{"formula": "Sr2NiIr3As4", "sg": "P-4m2, no. 115", "xc": "r2SCAN meta-GGA", "mean atoms-in-molecules (AIM) charge on Sr [e]": 1.40, "mean atoms-in-molecules (AIM) charge on Ni [e]": 0.08, "mean atoms-in-molecules (AIM) charge on Ir [e]": -0.73, "mean atoms-in-molecules (AIM) charge on As [e]": -0.17}
{"formula": "Pd3Pt2Cu6", "sg": "R-3m, no. 166", "xc": "r2SCAN meta-GGA", "mean atoms-in-molecules (AIM) charge on Pd [e]": -0.22, "mean atoms-in-molecules (AIM) charge on Pt [e]": -0.33, "mean atoms-in-molecules (AIM) charge on Cu [e]": 0.22}
{"formula": "CuCo5Te8", "sg": "F-43m", "xc": "r2SCAN meta-GGA", "mean atoms-in-molecules (AIM) charge on Cu [e]": 0.17, "mean atoms-in-molecules (AIM) charge on Co [e]": 0.21, "mean atoms-in-molecules (AIM) charge on Te [e]": -0.15}
{"formula": "TmNiAl", "sg": "P-62m, no. 189", "xc": "r2SCAN meta-GGA", "mean atoms-in-molecules (AIM) charge on Tm [e]": 1.45, "mean atoms-in-molecules (AIM) charge on Ni [e]": -2.10, "mean atoms-in-molecules (AIM) charge on Al [e]": 0.65}
{"formula": "Ba2Sn3S8", "sg": "C2/m, no. 12", "xc": "r²SCAN+rVV10", "mean atoms-in-molecules (AIM) charge on Ba [e]": 1.52, "mean atoms-in-molecules (AIM) charge on Sn [e]": 1.73, "mean atoms-in-molecules (AIM) charge on S [e]": -1.03}
{"formula": "Au2HfAl", "sg": "P63/mmc", "xc": "r2SCAN meta-GGA", "mean atoms-in-molecules (AIM) charge on Au [e]": -1.75, "mean atoms-in-molecules (AIM) charge on Hf [e]": 1.83, "mean atoms-in-molecules (AIM) charge on Al [e]": 1.67}
{"formula": "Sr3In(BO3)3", "sg": "R-3, no. 148", "xc": "r2SCAN meta-GGA", "mean atoms-in-molecules (AIM) charge on Sr [e]": 1.66, "mean atoms-in-molecules (AIM) charge on In [e]": 2.02, "mean atoms-in-molecules (AIM) charge on B [e]": 2.40, "mean atoms-in-molecules (AIM) charge on O [e]": -1.57}
{"formula": "LiBa2AlO4", "sg": "P21/m", "xc": "r2SCAN meta-GGA", "mean atoms-in-molecules (AIM) charge on Li [e]": 0.88, "mean atoms-in-molecules (AIM) charge on Ba [e]": 1.54, "mean atoms-in-molecules (AIM) charge on Al [e]": 2.53, "mean atoms-in-molecules (AIM) charge on O [e]": -1.62}
{"formula": "SrAgSn3", "sg": "I4mm, no. 107", "xc": "r2SCAN meta-GGA", "mean atoms-in-molecules (AIM) charge on Sr [e]": 1.45, "mean atoms-in-molecules (AIM) charge on Ag [e]": -0.57, "mean atoms-in-molecules (AIM) charge on Sn [e]": -0.29}
{"formula": "Al2B12H12", "sg": "Fm-3", "xc": "r2SCAN meta-GGA", "mean atoms-in-molecules (AIM) charge on Al [e]": 0.87, "mean atoms-in-molecules (AIM) charge on B [e]": 0.50, "mean atoms-in-molecules (AIM) charge on H [e]": -0.64}
{"formula": "NbNiIn", "sg": "I4mm", "xc": "r2SCAN meta-GGA", "mean atoms-in-molecules (AIM) charge on Nb [e]": 0.75, "mean atoms-in-molecules (AIM) charge on Ni [e]": -0.66, "mean atoms-in-molecules (AIM) charge on In [e]": -0.09}
{"formula": "MgHf4InN2", "sg": "P-6m2, no. 187", "xc": "r2SCAN meta-GGA", "mean atoms-in-molecules (AIM) charge on Mg [e]": 1.34, "mean atoms-in-molecules (AIM) charge on Hf [e]": 0.91, "mean atoms-in-molecules (AIM) charge on In [e]": -0.91, "mean atoms-in-molecules (AIM) charge on N [e]": -2.03}
{"formula": "La3Pd4Al4", "sg": "Immm", "xc": "r2SCAN meta-GGA", "mean atoms-in-molecules (AIM) charge on La [e]": 1.42, "mean atoms-in-molecules (AIM) charge on Pd [e]": -2.13, "mean atoms-in-molecules (AIM) charge on Al [e]": 1.07}
{"formula": "Ti2Cr3Si", "sg": "P63/mmc", "xc": "r2SCAN meta-GGA", "mean atoms-in-molecules (AIM) charge on Ti [e]": 1.26, "mean atoms-in-molecules (AIM) charge on Cr [e]": -0.41, "mean atoms-in-molecules (AIM) charge on Si [e]": -1.29}
{"formula": "LaNi3Cu", "sg": "Imma", "xc": "r2SCAN meta-GGA", "mean atoms-in-molecules (AIM) charge on La [e]": 1.49, "mean atoms-in-molecules (AIM) charge on Ni [e]": -0.40, "mean atoms-in-molecules (AIM) charge on Cu [e]": -0.31}
{"formula": "Ca2AgGa2", "sg": "C2/m", "xc": "r2SCAN meta-GGA", "mean atoms-in-molecules (AIM) charge on Ca [e]": 1.36, "mean atoms-in-molecules (AIM) charge on Ag [e]": -0.88, "mean atoms-in-molecules (AIM) charge on Ga [e]": -0.92}
{"formula": "NaBe2InF8", "sg": "C2/m, no. 12", "xc": "r2SCAN meta-GGA", "mean atoms-in-molecules (AIM) charge on Na [e]": 0.92, "mean atoms-in-molecules (AIM) charge on Be [e]": 1.78, "mean atoms-in-molecules (AIM) charge on In [e]": 2.24, "mean atoms-in-molecules (AIM) charge on F [e]": -0.84}
{"formula": "Pd6AgAu5", "sg": "Cmmm", "xc": "r2SCAN meta-GGA", "mean atoms-in-molecules (AIM) charge on Pd [e]": 0.07, "mean atoms-in-molecules (AIM) charge on Ag [e]": 0.19, "mean atoms-in-molecules (AIM) charge on Au [e]": -0.13}
{"formula": "CuTeF6", "sg": "Cc, no. 9", "xc": "r²SCAN+U", "mean atoms-in-molecules (AIM) charge on Cu [e]": 1.44, "mean atoms-in-molecules (AIM) charge on Te [e]": 2.82, "mean atoms-in-molecules (AIM) charge on F [e]": -0.71}
{"formula": "Sc2Zr", "sg": "C2/m, no. 12", "xc": "r2SCAN meta-GGA", "mean atoms-in-molecules (AIM) charge on Sc [e]": 0.89, "mean atoms-in-molecules (AIM) charge on Zr [e]": -1.77}
{"formula": "PdIr2F9", "sg": "P321, no. 150", "xc": "r2SCAN meta-GGA", "mean atoms-in-molecules (AIM) charge on Pd [e]": 1.33, "mean atoms-in-molecules (AIM) charge on Ir [e]": 2.02, "mean atoms-in-molecules (AIM) charge on F [e]": -0.60}
{"formula": "SrPdPtIn5", "sg": "Imm2, no. 44", "xc": "r2SCAN meta-GGA", "mean atoms-in-molecules (AIM) charge on Sr [e]": 1.44, "mean atoms-in-molecules (AIM) charge on Pd [e]": -1.01, "mean atoms-in-molecules (AIM) charge on Pt [e]": -1.43, "mean atoms-in-molecules (AIM) charge on In [e]": 0.20}
{"formula": "D88 Ti5Si3", "xc": "r2SCAN meta-GGA", "mean atoms-in-molecules (AIM) charge on Ti [e]": 1.14, "mean atoms-in-molecules (AIM) charge on Si [e]": -1.89}
{"formula": "ScGaSn", "sg": "Cmcm, no. 63", "xc": "r2SCAN meta-GGA", "mean atoms-in-molecules (AIM) charge on Sc [e]": 1.42, "mean atoms-in-molecules (AIM) charge on Ga [e]": -0.42, "mean atoms-in-molecules (AIM) charge on Sn [e]": -1.00}